Computed values

* OH-terminated amorphous SiO2 (4.1 OH nm⁻²), reaction O-H* + Hf(NO3)4 → O-Hf(NO3)3* + HNO3 at a full inhibitor layer of (dimethylamino)trimethylsilane (bound by SiMe3(NMe2) + H* → SiC3H9* + C2H7N; 2.8 per nm²), supercell area of 1.45 nm²: r2SCAN+rVV10 (remark: one patch of a glass that a learned potential made; the slab has a lower form) shorter active H-O distance in the transition state 1.16 Å, longer reacting H-O distance at the transition state 1.31 Å, reacting Hf-O distance at the transition state, shortest of 3 2.17 Å, reacting Hf-O distance at the transition state, longest of 3 3.21 Å